Relaxed structures from a DFT study of an adatom of Zn on free-standing monolayer 2H-WSe2

They can include metastable forms and reference structures, such as a clean host or a free molecule. Learned potentials proposed many of the starting structures, and made any amorphous part.

A slab (Se72W36Zn, charge -1, net moment 1 μB), relaxed in r2SCAN+rVV10:
109
Lattice="19.7951 0 0 -9.8975 17.143 0 0 0 19" pbc="T T F"
Se 0 1.9 6.439
Se 3.3 1.905 6.433
Se 6.598 1.905 6.432
Se 9.898 1.904 6.431
Se 13.198 1.905 6.432
Se 16.496 1.905 6.433
Se -1.649 4.761 6.433
Se 1.65 4.761 6.433
Se 4.949 4.761 6.432
Se 8.249 4.762 6.431
Se 11.547 4.762 6.431
Se 14.847 4.761 6.432
Se -3.299 7.619 6.431
Se 0 7.618 6.432
Se 3.3 7.619 6.431
Se 6.598 7.619 6.431
Se 9.898 7.619 6.431
Se 13.197 7.619 6.431
Se -4.949 10.476 6.431
Se -1.649 10.476 6.431
Se 1.65 10.476 6.431
Se 4.949 10.476 6.432
Se 8.249 10.476 6.432
Se 11.547 10.476 6.432
Se -6.599 13.334 6.433
Se -3.3 13.334 6.432
Se 0 13.333 6.431
Se 3.301 13.334 6.432
Se 6.599 13.334 6.433
Se 9.898 13.333 6.433
Se -8.251 16.192 6.44
Se -4.949 16.191 6.433
Se -1.649 16.191 6.432
Se 1.65 16.191 6.432
Se 4.95 16.191 6.433
Se 8.252 16.192 6.44
W 0 0 8.108
W 3.301 0.002 8.096
W 6.599 0 8.094
W 9.898 0 8.093
W 13.197 0 8.094
W 16.495 0.003 8.097
W 1.653 2.857 8.096
W 4.95 2.857 8.095
W 8.249 2.857 8.093
W 11.547 2.857 8.093
W 14.846 2.857 8.095
W 18.143 2.857 8.096
W -3.299 5.714 8.094
W 0 5.714 8.095
W 3.3 5.714 8.094
W 6.599 5.715 8.093
W 9.898 5.714 8.093
W 13.197 5.715 8.093
W -4.949 8.571 8.093
W -1.649 8.571 8.094
W 1.65 8.571 8.094
W 4.949 8.571 8.093
W 8.248 8.571 8.093
W 11.548 8.571 8.093
W -6.598 11.428 8.094
W -3.299 11.429 8.094
W 0 11.429 8.093
W 3.3 11.429 8.094
W 6.599 11.428 8.094
W 9.898 11.428 8.095
W -4.949 14.286 8.095
W -1.649 14.286 8.094
W 1.65 14.286 8.094
W 4.949 14.286 8.095
W 8.25 14.283 8.097
W 11.546 14.283 8.097
Se 0 1.912 9.762
Se 3.303 1.907 9.76
Se 6.6 1.905 9.757
Se 9.898 1.905 9.756
Se 13.196 1.905 9.757
Se 16.493 1.907 9.761
Se -1.65 4.764 9.757
Se 1.651 4.764 9.757
Se 4.95 4.762 9.756
Se 8.249 4.762 9.755
Se 11.547 4.762 9.755
Se 14.846 4.762 9.756
Se -3.299 7.62 9.756
Se 0 7.619 9.756
Se 3.3 7.62 9.756
Se 6.598 7.619 9.756
Se 9.898 7.618 9.756
Se 13.197 7.619 9.756
Se -4.948 10.475 9.756
Se -1.649 10.476 9.755
Se 1.65 10.476 9.756
Se 4.949 10.475 9.756
Se 8.249 10.475 9.757
Se 11.547 10.475 9.757
Se -6.597 13.332 9.758
Se -3.299 13.334 9.756
Se 0 13.333 9.756
Se 3.3 13.333 9.756
Se 6.597 13.332 9.758
Se 9.898 13.329 9.761
Se -8.241 16.187 9.762
Se -4.946 16.19 9.758
Se -1.648 16.191 9.756
Se 1.649 16.191 9.756
Se 4.947 16.19 9.758
Se 8.242 16.187 9.762
Zn 9.889 17.134 12.569

A slab (Se72W36Zn, charge -2), relaxed in r2SCAN+rVV10:
109
Lattice="19.7951 0 0 -9.8975 17.143 0 0 0 19" pbc="T T F"
Se -0.001 1.902 6.482
Se 3.296 1.901 6.474
Se 6.599 1.9 6.471
Se 9.897 1.901 6.471
Se 13.201 1.901 6.474
Se 16.497 1.902 6.482
Se -1.65 4.758 6.483
Se 1.65 4.758 6.461
Se 4.948 4.76 6.473
Se 8.248 4.758 6.457
Se 11.548 4.76 6.473
Se 14.846 4.758 6.461
Se -3.297 7.612 6.474
Se -0.002 7.612 6.474
Se 3.301 7.614 6.471
Se 6.597 7.614 6.47
Se 9.899 7.614 6.47
Se 13.195 7.614 6.472
Se -4.949 10.474 6.472
Se -1.649 10.471 6.458
Se 1.65 10.474 6.472
Se 4.949 10.472 6.457
Se 8.248 10.475 6.471
Se 11.547 10.472 6.457
Se -6.597 13.329 6.471
Se -3.301 13.329 6.471
Se 0.002 13.329 6.47
Se 3.298 13.329 6.471
Se 6.6 13.329 6.471
Se 9.896 13.33 6.472
Se -8.25 16.19 6.475
Se -4.95 16.187 6.459
Se -1.649 16.189 6.472
Se 1.651 16.187 6.459
Se 4.95 16.19 6.475
Se 8.248 16.187 6.462
W -1.649 2.853 8.144
W 1.651 2.871 8.134
W 4.95 2.853 8.13
W 8.248 2.867 8.128
W 11.547 2.853 8.13
W 14.844 2.871 8.134
W 0.018 5.704 8.134
W 3.287 5.705 8.131
W 6.612 5.704 8.128
W 9.884 5.705 8.128
W 13.209 5.705 8.131
W 16.478 5.704 8.134
W -1.65 8.582 8.131
W 1.651 8.567 8.13
W 4.949 8.582 8.128
W 8.248 8.567 8.127
W 11.547 8.582 8.128
W 14.846 8.567 8.13
W -3.286 11.418 8.128
W -0.013 11.419 8.128
W 3.313 11.418 8.128
W 6.585 11.419 8.128
W 9.911 11.418 8.128
W 13.183 11.419 8.128
W -4.949 14.296 8.128
W -1.649 14.281 8.128
W 1.649 14.296 8.129
W 4.949 14.28 8.13
W 8.248 14.295 8.131
W 11.547 14.28 8.13
W -6.586 17.133 8.131
W -3.313 17.133 8.129
W 0.014 17.133 8.129
W 3.287 17.133 8.131
W 6.613 17.129 8.134
W 9.883 17.13 8.134
Se 0.009 1.896 9.795
Se 3.3 1.9 9.789
Se 6.601 1.9 9.787
Se 9.895 1.9 9.786
Se 13.196 1.9 9.79
Se 16.488 1.896 9.794
Se -1.65 4.769 9.794
Se 1.654 4.761 9.807
Se 4.951 4.761 9.786
Se 8.248 4.758 9.799
Se 11.545 4.761 9.786
Se 14.842 4.761 9.807
Se -3.299 7.617 9.79
Se 0 7.617 9.789
Se 3.302 7.616 9.788
Se 6.597 7.615 9.785
Se 9.899 7.615 9.786
Se 13.194 7.616 9.787
Se -4.949 10.475 9.785
Se -1.649 10.474 9.8
Se 1.65 10.475 9.785
Se 4.949 10.472 9.799
Se 8.248 10.474 9.784
Se 11.547 10.472 9.799
Se -6.596 13.328 9.787
Se -3.301 13.329 9.786
Se 0.001 13.329 9.786
Se 3.297 13.328 9.786
Se 6.6 13.327 9.788
Se 9.896 13.327 9.787
Se -8.247 16.186 9.789
Se -4.948 16.186 9.8
Se -1.65 16.189 9.785
Se 1.649 16.186 9.8
Se 4.947 16.186 9.789
Se 8.248 16.182 9.806
Zn -1.649 2.877 12.543

A slab (Se72W36Zn, charge -2), relaxed in r2SCAN+rVV10:
109
Lattice="19.7951 0 0 -9.8975 17.143 0 0 0 19" pbc="T T F"
Se 0.002 1.906 6.423
Se 3.299 1.906 6.418
Se 6.601 1.906 6.417
Se 9.897 1.906 6.417
Se 13.2 1.906 6.418
Se 16.496 1.906 6.423
Se -1.648 4.764 6.421
Se 1.651 4.765 6.403
Se 4.95 4.766 6.417
Se 8.249 4.764 6.401
Se 11.548 4.766 6.417
Se 14.848 4.765 6.403
Se -3.296 7.62 6.419
Se -0.001 7.62 6.419
Se 3.302 7.622 6.416
Se 6.598 7.622 6.414
Se 9.9 7.621 6.414
Se 13.196 7.622 6.416
Se -4.947 10.482 6.417
Se -1.648 10.479 6.404
Se 1.65 10.482 6.417
Se 4.95 10.48 6.402
Se 8.249 10.482 6.416
Se 11.549 10.48 6.402
Se -6.596 13.337 6.419
Se -3.3 13.336 6.418
Se 0.003 13.336 6.417
Se 3.3 13.337 6.419
Se 6.601 13.336 6.417
Se 9.897 13.336 6.417
Se -8.249 16.197 6.423
Se -4.948 16.194 6.405
Se -1.648 16.195 6.418
Se 1.651 16.194 6.405
Se 4.952 16.197 6.423
Se 8.249 16.195 6.409
W -1.648 2.861 8.081
W 1.654 2.878 8.075
W 4.951 2.859 8.074
W 8.249 2.875 8.074
W 11.548 2.859 8.074
W 14.844 2.878 8.074
W 0.015 5.708 8.077
W 3.287 5.711 8.074
W 6.614 5.711 8.073
W 9.885 5.711 8.073
W 13.211 5.711 8.074
W 16.483 5.708 8.077
W -4.948 8.574 8.074
W -1.649 8.589 8.075
W 1.652 8.574 8.074
W 4.951 8.59 8.073
W 8.249 8.574 8.072
W 11.547 8.59 8.073
W -3.284 11.425 8.075
W -0.012 11.425 8.075
W 3.314 11.424 8.075
W 6.586 11.424 8.074
W 9.913 11.424 8.074
W 13.184 11.424 8.074
W -8.248 14.288 8.077
W -4.948 14.304 8.076
W -1.648 14.288 8.075
W 1.65 14.304 8.076
W 4.952 14.289 8.077
W 8.249 14.3 8.074
W -6.583 17.139 8.078
W -3.311 17.139 8.075
W 0.014 17.139 8.075
W 3.287 17.14 8.077
W 6.613 17.138 8.082
W 9.885 17.138 8.082
Se 0.007 1.91 9.736
Se 3.301 1.908 9.734
Se 6.602 1.907 9.732
Se 9.896 1.907 9.732
Se 13.197 1.908 9.734
Se 16.491 1.91 9.735
Se -1.648 4.769 9.738
Se 1.653 4.767 9.748
Se 4.951 4.768 9.73
Se 8.249 4.765 9.744
Se 11.547 4.768 9.73
Se 14.845 4.767 9.748
Se -3.297 7.621 9.732
Se 0 7.622 9.732
Se 3.303 7.622 9.731
Se 6.599 7.622 9.731
Se 9.9 7.621 9.731
Se 13.195 7.622 9.731
Se -4.948 10.481 9.731
Se -1.648 10.48 9.746
Se 1.651 10.481 9.732
Se 4.95 10.478 9.746
Se 8.249 10.48 9.73
Se 11.548 10.478 9.745
Se -6.595 13.335 9.733
Se -3.299 13.335 9.733
Se 0.003 13.336 9.733
Se 3.299 13.335 9.733
Se 6.602 13.333 9.734
Se 9.896 13.333 9.733
Se -8.245 16.195 9.738
Se -4.946 16.193 9.748
Se -1.648 16.195 9.733
Se 1.649 16.193 9.748
Se 4.948 16.195 9.738
Se 8.249 16.188 9.749
Zn 18.107 0.951 12.599

A slab (Se72W36Zn, charge -2), relaxed in r2SCAN+rVV10:
109
Lattice="19.7951 0 0 -9.8975 17.143 0 0 0 19" pbc="T T F"
Se 0.008 1.892 6.489
Se 3.303 1.896 6.48
Se 6.606 1.896 6.48
Se 9.902 1.896 6.475
Se 13.205 1.897 6.479
Se 16.5 1.896 6.48
Se -1.643 4.753 6.482
Se 1.655 4.752 6.467
Se 4.955 4.755 6.48
Se 8.254 4.754 6.463
Se 11.553 4.756 6.477
Se 14.852 4.753 6.465
Se -3.291 7.61 6.479
Se 0.004 7.609 6.477
Se 3.307 7.61 6.478
Se 6.603 7.61 6.476
Se 9.905 7.611 6.477
Se 13.201 7.61 6.476
Se -4.943 10.471 6.479
Se -1.644 10.468 6.464
Se 1.656 10.47 6.478
Se 4.955 10.468 6.464
Se 8.255 10.471 6.479
Se 11.553 10.469 6.465
Se -6.593 13.326 6.482
Se -3.296 13.326 6.477
Se 0.007 13.325 6.478
Se 3.305 13.325 6.478
Se 6.608 13.326 6.482
Se 9.902 13.325 6.48
Se -8.245 16.186 6.49
Se -4.945 16.183 6.467
Se -1.644 16.185 6.478
Se 1.656 16.183 6.464
Se 4.957 16.186 6.482
Se 8.257 16.184 6.475
W 4.953 2.848 8.137
W 11.55 2.848 8.135
W 18.145 2.847 8.141
W 1.661 2.865 8.14
W 8.257 2.864 8.135
W 14.854 2.864 8.137
W 0.02 5.7 8.138
W 3.291 5.699 8.136
W 6.618 5.702 8.135
W 9.89 5.699 8.134
W 13.215 5.7 8.135
W 16.488 5.698 8.137
W -4.945 8.562 8.135
W -1.641 8.578 8.135
W 1.653 8.562 8.135
W 4.957 8.578 8.135
W 8.251 8.562 8.135
W 11.554 8.578 8.135
W -3.28 11.416 8.135
W -0.007 11.413 8.135
W 3.318 11.415 8.135
W 6.591 11.412 8.137
W 9.917 11.415 8.138
W 13.188 11.413 8.137
W -4.941 14.293 8.138
W -1.646 14.277 8.135
W 1.657 14.292 8.135
W 4.953 14.277 8.138
W 8.259 14.289 8.141
W 11.548 14.273 8.141
W -6.576 17.132 8.14
W -3.306 17.127 8.136
W 0.019 17.13 8.135
W 3.291 17.128 8.136
W 6.617 17.133 8.141
W 9.889 17.127 8.152
Se 0.008 1.904 9.801
Se 3.307 1.898 9.801
Se 6.608 1.897 9.793
Se 9.902 1.896 9.794
Se 13.203 1.897 9.793
Se 16.496 1.898 9.802
Se -1.645 4.758 9.795
Se 1.657 4.756 9.81
Se 4.956 4.757 9.793
Se 8.254 4.754 9.806
Se 11.553 4.756 9.792
Se 14.85 4.755 9.808
Se -3.292 7.611 9.792
Se 0.004 7.611 9.795
Se 3.307 7.612 9.793
Se 6.603 7.61 9.794
Se 9.905 7.61 9.792
Se 13.201 7.61 9.793
Se -4.942 10.47 9.792
Se -1.643 10.468 9.806
Se 1.655 10.47 9.792
Se 4.954 10.467 9.807
Se 8.254 10.468 9.793
Se 11.553 10.466 9.808
Se -6.589 13.323 9.796
Se -3.294 13.324 9.795
Se 0.007 13.325 9.792
Se 3.303 13.324 9.794
Se 6.605 13.322 9.795
Se 9.902 13.32 9.802
Se -8.235 16.18 9.8
Se -4.94 16.183 9.81
Se -1.642 16.184 9.792
Se 1.654 16.182 9.807
Se 4.952 16.185 9.795
Se 8.246 16.178 9.816
Zn 0.032 0.002 12.537

A slab (Se72W36Zn, charge -2), relaxed in r2SCAN+rVV10:
109
Lattice="19.7951 0 0 -9.8975 17.143 0 0 0 19" pbc="T T F"
Se 0 1.902 6.473
Se 3.299 1.907 6.48
Se 6.598 1.906 6.464
Se 9.898 1.907 6.477
Se 13.197 1.906 6.464
Se 16.496 1.907 6.48
Se -1.651 4.759 6.482
Se 1.652 4.759 6.482
Se 4.947 4.761 6.479
Se 8.25 4.762 6.477
Se 11.546 4.762 6.477
Se 14.848 4.761 6.479
Se -3.299 7.62 6.464
Se 0 7.62 6.478
Se 3.299 7.62 6.464
Se 6.598 7.622 6.476
Se 9.898 7.62 6.463
Se 13.197 7.622 6.476
Se -4.95 10.476 6.478
Se -1.648 10.476 6.478
Se 1.648 10.476 6.478
Se 4.951 10.476 6.478
Se 8.247 10.476 6.48
Se 11.549 10.476 6.48
Se -6.6 13.335 6.466
Se -3.3 13.337 6.478
Se 0 13.334 6.464
Se 3.301 13.337 6.478
Se 6.6 13.335 6.466
Se 9.898 13.337 6.481
Se -8.253 16.192 6.489
Se -4.949 16.191 6.481
Se -1.652 16.19 6.479
Se 1.652 16.19 6.479
Se 4.949 16.191 6.481
Se 8.253 16.192 6.489
W 3.301 0.006 8.14
W 6.598 0.017 8.137
W 9.898 0.002 8.135
W 13.197 0.017 8.137
W 16.494 0.006 8.14
W -1.641 2.848 8.14
W 1.641 2.848 8.14
W 4.962 2.849 8.137
W 14.833 2.849 8.137
W 8.236 2.85 8.135
W 11.559 2.85 8.135
W -3.3 5.731 8.136
W 0 5.716 8.137
W 3.301 5.731 8.136
W 6.599 5.717 8.135
W 9.898 5.731 8.135
W 13.196 5.717 8.135
W -4.937 8.563 8.135
W -1.662 8.564 8.135
W 1.662 8.564 8.135
W 4.937 8.563 8.135
W 8.26 8.562 8.135
W 11.536 8.562 8.135
W -6.597 11.445 8.137
W -3.299 11.431 8.135
W 0 11.445 8.135
W 3.299 11.431 8.135
W 6.598 11.445 8.137
W 9.898 11.431 8.138
W -8.236 14.274 8.14
W -4.962 14.278 8.138
W -1.638 14.277 8.135
W 1.638 14.277 8.135
W 4.962 14.278 8.138
W 8.237 14.274 8.14
W 0 0.018 8.151
Se 0 1.914 9.816
Se 3.303 1.91 9.801
Se 6.6 1.906 9.808
Se 9.898 1.908 9.793
Se 13.195 1.906 9.808
Se 16.492 1.91 9.801
Se -1.653 4.763 9.795
Se 1.653 4.763 9.795
Se 4.949 4.762 9.793
Se 8.25 4.762 9.792
Se 11.545 4.762 9.792
Se 14.846 4.762 9.793
Se -3.299 7.621 9.807
Se 0 7.622 9.794
Se 3.3 7.621 9.807
Se 6.598 7.621 9.794
Se 9.898 7.619 9.807
Se 13.197 7.621 9.794
Se -4.949 10.475 9.793
Se -1.648 10.476 9.792
Se 1.648 10.476 9.793
Se 4.95 10.475 9.793
Se 8.246 10.474 9.793
Se 11.549 10.474 9.793
Se -6.597 13.332 9.811
Se -3.299 13.336 9.794
Se 0 13.334 9.807
Se 3.299 13.336 9.794
Se 6.597 13.332 9.811
Se 9.898 13.332 9.8
Se -8.242 16.186 9.8
Se -4.945 16.19 9.795
Se -1.651 16.19 9.792
Se 1.651 16.19 9.792
Se 4.945 16.19 9.795
Se 8.243 16.186 9.8
Zn 9.899 17.113 12.537

A slab (Se72W36Zn, charge +2), relaxed in HSE06:
109
Lattice="19.7233 0 0 -9.8616 17.0809 0 0 0 19" pbc="T T F"
Se 6.576 1.9 7.135
Se 9.862 1.899 7.123
Se 13.149 1.901 7.134
Se 4.933 4.744 7.135
Se 8.219 4.745 7.122
Se 11.505 4.745 7.121
Se 14.791 4.744 7.135
Se -3.287 7.591 7.129
Se 0 7.583 7.138
Se 3.288 7.591 7.129
Se 6.576 7.59 7.123
Se 9.862 7.59 7.121
Se 13.148 7.591 7.123
Se -4.931 10.438 7.128
Se -1.644 10.438 7.128
Se 1.645 10.437 7.127
Se 4.932 10.438 7.128
Se 8.22 10.436 7.134
Se 11.504 10.436 7.134
Se -3.294 13.289 7.137
Se 0 13.286 7.127
Se 3.295 13.289 7.136
Se -1.643 16.133 7.128
Se 1.644 16.133 7.128
Se 0.001 1.899 7.197
Se 3.293 1.901 7.156
Se 16.431 1.901 7.156
Se -1.647 4.737 7.155
Se 1.648 4.737 7.155
Se -6.582 13.285 7.154
Se 6.583 13.285 7.154
Se 9.862 13.278 7.155
Se -8.216 16.131 7.196
Se -4.934 16.139 7.154
Se 4.935 16.139 7.154
Se 8.217 16.131 7.196
W 0 0 8.843
W 3.312 0.023 8.838
W 6.587 0.003 8.802
W 9.862 0.003 8.789
W 13.137 0.003 8.801
W 16.412 0.023 8.837
W 1.676 2.857 8.839
W 4.944 2.854 8.81
W 8.223 2.851 8.79
W 11.501 2.851 8.789
W 14.78 2.854 8.81
W 18.048 2.857 8.838
W 0 5.692 8.814
W 3.296 5.702 8.802
W 6.581 5.696 8.79
W 9.862 5.694 8.785
W 13.144 5.696 8.79
W 16.428 5.702 8.802
W -1.645 8.541 8.793
W 1.646 8.541 8.793
W 4.934 8.539 8.789
W 8.219 8.534 8.789
W 11.505 8.534 8.789
W 14.79 8.539 8.789
W -3.287 11.385 8.793
W 0.001 11.387 8.789
W 3.288 11.385 8.793
W 6.572 11.376 8.801
W 9.862 11.372 8.809
W 13.153 11.376 8.801
W -4.932 14.235 8.813
W -1.642 14.236 8.793
W 1.643 14.236 8.792
W 4.933 14.235 8.812
W 8.226 14.201 8.837
W 11.498 14.201 8.837
Se 3.328 1.921 10.493
Se 6.598 1.903 10.464
Se 9.862 1.9 10.453
Se 13.127 1.903 10.463
Se 16.396 1.921 10.492
Se 0 1.98 10.489
Se 8.225 4.748 10.452
Se 11.5 4.748 10.452
Se -1.662 4.782 10.479
Se 1.663 4.782 10.479
Se 4.947 4.761 10.464
Se 14.777 4.761 10.463
Se -3.292 7.604 10.459
Se 0 7.604 10.462
Se 3.293 7.604 10.459
Se 6.577 7.59 10.453
Se 9.862 7.585 10.452
Se 13.147 7.59 10.453
Se -4.923 10.428 10.458
Se -1.641 10.44 10.455
Se 1.642 10.44 10.455
Se 4.924 10.428 10.458
Se 8.212 10.416 10.463
Se 11.512 10.416 10.463
Se 9.862 13.238 10.491
Se -6.551 13.25 10.478
Se -3.276 13.279 10.461
Se 0.001 13.283 10.454
Se 3.277 13.279 10.461
Se 6.551 13.25 10.477
Se -8.146 16.09 10.488
Se -4.888 16.129 10.478
Se -1.63 16.131 10.458
Se 1.631 16.13 10.458
Se 4.889 16.129 10.477
Se 8.146 16.09 10.488
Zn -9.861 17.079 11.879

A slab (Se72W36Zn, charge +1, net moment 1 μB), relaxed in HSE06:
109
Lattice="19.7233 0 0 -9.8616 17.0809 0 0 0 19" pbc="T T F"
Se 0.001 1.898 6.049
Se 3.289 1.896 6.047
Se 6.573 1.897 6.046
Se 9.863 1.9 6.046
Se 13.151 1.896 6.046
Se 16.435 1.897 6.047
Se -1.641 4.742 6.047
Se 1.642 4.743 6.047
Se 4.932 4.746 6.046
Se 8.22 4.743 6.046
Se 11.504 4.744 6.046
Se 14.794 4.747 6.046
Se -3.289 7.591 6.046
Se 0.001 7.593 6.047
Se 3.289 7.59 6.047
Se 6.573 7.591 6.046
Se 9.863 7.593 6.046
Se 13.151 7.59 6.046
Se -4.93 10.44 6.047
Se -1.642 10.437 6.047
Se 1.642 10.438 6.047
Se 4.932 10.44 6.047
Se 8.22 10.436 6.046
Se 11.503 10.438 6.046
Se -6.573 13.284 6.047
Se -3.289 13.285 6.047
Se 0.001 13.287 6.047
Se 3.29 13.283 6.047
Se 6.573 13.285 6.047
Se 9.863 13.287 6.047
Se -8.221 16.132 6.049
Se -4.93 16.134 6.047
Se -1.642 16.13 6.047
Se 1.642 16.131 6.046
Se 4.933 16.134 6.047
Se 8.222 16.131 6.049
W 0 0.003 7.716
W 6.578 -0.001 7.709
W 9.862 0.003 7.709
W 16.44 -0.001 7.71
W 1.647 2.845 7.71
W 4.931 2.85 7.709
W 8.217 2.844 7.709
W 11.509 2.846 7.709
W 14.792 2.85 7.709
W 18.078 2.844 7.71
W -3.284 5.693 7.709
W 0 5.696 7.71
W 3.286 5.691 7.709
W 6.578 5.692 7.709
W 9.861 5.696 7.709
W 13.147 5.691 7.709
W -4.931 8.543 7.709
W -1.645 8.538 7.709
W 1.647 8.539 7.709
W 4.93 8.543 7.709
W 8.216 8.538 7.709
W 11.509 8.539 7.709
W -3.284 11.386 7.709
W 0 11.39 7.709
W 3.285 11.385 7.709
W 6.578 11.386 7.709
W 9.861 11.389 7.709
W 13.147 11.385 7.709
W -8.215 14.233 7.71
W -4.931 14.237 7.71
W -1.645 14.232 7.709
W 1.647 14.233 7.709
W 4.931 14.237 7.71
W 8.217 14.232 7.71
W -6.576 17.079 7.71
W 3.286 17.079 7.709
Se 0.001 1.902 9.376
Se 3.29 1.897 9.373
Se 6.573 1.897 9.372
Se 9.863 1.9 9.372
Se 13.151 1.896 9.372
Se 16.434 1.898 9.373
Se -1.642 4.743 9.372
Se 1.642 4.744 9.372
Se 4.932 4.747 9.372
Se 8.22 4.743 9.372
Se 11.504 4.744 9.372
Se 14.793 4.747 9.372
Se -3.289 7.591 9.372
Se 0.001 7.594 9.372
Se 3.289 7.59 9.372
Se 6.573 7.591 9.372
Se 9.863 7.593 9.372
Se 13.151 7.59 9.372
Se -4.93 10.44 9.372
Se -1.642 10.437 9.372
Se 1.642 10.438 9.372
Se 4.932 10.44 9.372
Se 8.22 10.436 9.372
Se 11.503 10.437 9.372
Se -6.572 13.283 9.373
Se -3.289 13.284 9.372
Se 0.001 13.287 9.372
Se 3.289 13.283 9.372
Se 6.573 13.284 9.372
Se 9.863 13.286 9.373
Se -8.218 16.13 9.376
Se -4.929 16.134 9.372
Se -1.641 16.13 9.372
Se 1.642 16.131 9.372
Se 4.932 16.134 9.372
Se 8.219 16.129 9.376
Zn 19.693 0.027 12.954

A slab (Se72W36Zn, charge +1, net moment 1 μB), relaxed in HSE06:
109
Lattice="19.7233 0 0 -9.8616 17.0809 0 0 0 19" pbc="T T F"
Se 0 1.9 6.928
Se 3.291 1.9 6.909
Se 6.575 1.899 6.9
Se 9.862 1.898 6.895
Se 13.148 1.899 6.9
Se 16.433 1.9 6.909
Se -1.646 4.741 6.909
Se 1.646 4.741 6.909
Se 4.932 4.745 6.9
Se 8.219 4.745 6.894
Se 11.505 4.745 6.894
Se 14.791 4.745 6.9
Se -3.287 7.591 6.898
Se 0 7.587 6.902
Se 3.288 7.591 6.898
Se 6.575 7.591 6.895
Se 9.862 7.591 6.894
Se 13.149 7.591 6.895
Se -4.931 10.438 6.898
Se -1.644 10.438 6.898
Se 1.644 10.438 6.898
Se 4.931 10.438 6.898
Se 8.219 10.437 6.9
Se 11.505 10.437 6.9
Se -6.579 13.285 6.909
Se -3.291 13.287 6.902
Se 0 13.286 6.898
Se 3.291 13.287 6.902
Se 6.579 13.285 6.909
Se 9.862 13.281 6.909
Se -8.216 16.131 6.928
Se -4.932 16.136 6.909
Se -1.643 16.132 6.898
Se 1.644 16.132 6.898
Se 4.933 16.136 6.909
Se 8.217 16.131 6.928
W 0 0 8.58
W 3.3 0.013 8.58
W 6.58 0.001 8.565
W 9.862 0.001 8.559
W 13.144 0.002 8.565
W 16.424 0.013 8.58
W 8.221 2.849 8.559
W 11.503 2.849 8.559
W 1.661 2.851 8.58
W 4.937 2.85 8.568
W 14.786 2.85 8.568
W 18.063 2.851 8.58
W -3.291 5.697 8.565
W 0 5.692 8.57
W 3.291 5.697 8.565
W 6.578 5.695 8.559
W 9.862 5.693 8.557
W 13.146 5.695 8.559
W -4.932 8.54 8.559
W -1.645 8.54 8.561
W 1.645 8.54 8.561
W 4.932 8.54 8.559
W 8.219 8.537 8.559
W 11.505 8.537 8.559
W -6.573 11.382 8.565
W -3.288 11.386 8.561
W 0 11.387 8.559
W 3.288 11.386 8.561
W 6.573 11.382 8.565
W 9.862 11.38 8.568
W -4.932 14.235 8.57
W -1.643 14.235 8.561
W 1.643 14.235 8.561
W 4.933 14.235 8.57
W 8.223 14.217 8.58
W 11.5 14.217 8.58
Se 0 1.922 10.232
Se 3.309 1.91 10.24
Se 6.585 1.901 10.226
Se 9.862 1.899 10.222
Se 13.138 1.901 10.226
Se 16.415 1.91 10.24
Se 8.221 4.746 10.221
Se 11.503 4.746 10.221
Se -1.652 4.761 10.233
Se 1.652 4.761 10.233
Se 4.939 4.752 10.226
Se 14.785 4.752 10.226
Se -3.29 7.597 10.224
Se 0 7.596 10.225
Se 3.29 7.597 10.224
Se 6.576 7.591 10.222
Se 9.862 7.588 10.221
Se 13.148 7.591 10.222
Se -4.927 10.433 10.224
Se -1.643 10.439 10.222
Se 1.643 10.439 10.222
Se 4.928 10.433 10.224
Se 8.215 10.427 10.226
Se 11.508 10.427 10.226
Se -6.565 13.27 10.233
Se -3.283 13.283 10.225
Se 0 13.284 10.222
Se 3.283 13.282 10.225
Se 6.565 13.27 10.233
Se 9.862 13.26 10.24
Se -8.196 16.119 10.232
Se -4.913 16.131 10.233
Se -1.638 16.131 10.224
Se 1.638 16.131 10.224
Se 4.913 16.131 10.233
Se 8.197 16.119 10.232
Zn 0.001 0.001 12.106
